When 6H-carborundum (starting from the P63mc structure) is calculated with GFN1-xTB (tight binding), the E − E(P3m1) is 2.01 meV/atom.